First-principles data

At the HSE06 level, Cd_Ag in Ag2HgSnS2Te2 in Fmm2 (on 1 of 8 sublattice sites) shows a calculated ε(lowest unoccupied) − ε(highest occupied) of 0.000 eV.
According to PET-OMat-S (machine-learned potential), a neutral Se-on-Te antisite (site 2 of 3) in Fe2Te3Se in Pm (24-atom cell, from the pure elements) has a formation energy of -0.19 eV.
According to r2SCAN, Cd_Hg (site 1 of 2) in quicksilver (Hg) in P63/mmc (25% Cd doping) (remark: doubtful) has an a-axis length of 3.243 Å, an average distance from the dopant site to its 12 nearest neighbors of 3.248 Å and a volumetric strain based on volume per atom of -11.22 %.
According to r2SCAN, Pb_Sn in L12 Ni3Sn (on 1 of 8 sublattice sites) has a ΔE_sub of 1.25 eV.
According to LDA+U, the (11-20) face of SrPuO4 in R-3m (thickness t = 3.9 Å) has a total magnetic moment per atom of 0.33 μ_B/atom.
At the OFR2 level, HfZr2NbN4 in P2/m shows a density of states N(E) averaged over approximately E_F ± 0.4 eV of 0.370 states/eV per atom.
According to r2SCAN+rVV10, Mg2Sc2RhAg3 in I4/mmm has a calculated band gap of 0.00 eV.
At the PBEsol level, neutral V_S in RbEuS2O8 in C2/c (48-atom host supercell) shows a M_tot per cell of 24 Bohr magnetons and a maximum local spin moment of 6.188 Bohr magnetons.
According to HSE06, Ru substituting for Co in TaMnCoGa in F-43m (1 in 8) has a calculated largest gap near E_F of 0.837 eV and a calculated ε(lowest unoccupied) − ε(highest occupied) of 0.000 eV.
According to PBEsol, the (10-10) surface of CaCuIn in P-62m (19.1 Å film) has a workfunction of 2.93 eV.
According to PBEsol, neutral Ga_Sn in CuGaSnSe4 in I-4 (35-atom supercell, referenced to the pure elements) has a formation energy of -0.25 eV.
At the PBEsol level, Y3Sc2GaSe6 in Cm shows a ΔH_f of -1.56 eV per atom.
According to PBEsol, the (100) face of Ta5Co in C2/m (thickness t = 9.6 Å) has a calculated band gap of 0.00 eV.
At the r2SCAN+D3(BJ)-ATM level, La3Pt2 in R-3 shows a density of states N(E) averaged over approximately E_F ± 0.4 eV of 0.910 states/eV per atom.
According to HISS+SOC, the (010) face of Rb2SnZn2Te4 in C2/m (thickness t = 8.9 Å) has a calculated E_g^dir of 1.854 eV.
According to rigid-ion Morse (force field), the (010) face of chromium sesquioxide (Cr2O3) in Immm (thickness t = 3.9 Å) (remark: not the ground state) has a surface energy σ of 2.67 J/m2.
At the PBEsol level, the (110) face of TiTa4Mn5 in P4/mmm (thickness t = 6.4 Å) shows a surface energy σ of 3.14 J/m2.
At the optB86b-vdW level, Sb substituting for Ge (next to 4 Sn) in SnGe2 in I-4m2 (1 in 20) (remark: doubtful: it includes the strain energy of another functional's geometry) shows a ΔE_sub of 0.33 eV.
At the r2SCAN+D3(BJ) level, Nb3WSe8 in Cm shows a mean atomic volume of 21.6 A^3/atom.
At the HSE06 level, the (110) face of Y4HfN5 in I4/m (thickness t = 5.3 Å) shows a workfunction of 2.28 eV.
At the PET-OMAD-S (machine-learned potential) level, Hf4RuZn3 in P4/mmm shows a bulk modulus of 130 GPa.
According to r2SCAN, Ga3As2Sb in R3 has a calculated ε(lowest unoccupied) − ε(highest occupied) of 0.066 eV.
At the r2SCAN+SOC level, a neutral Ag-on-Ca antisite in CaYAgCu in F-43m (32-atom cell, from the pure elements) shows a formation energy of 0.70 eV.
At the HSE06 level, Cl_Te (site 6 of 6) in Be2HgZn3Te6 in Cm (on 1 of 18 sublattice sites) (remark: doubtful) shows a ΔE_sub of 1.26 eV.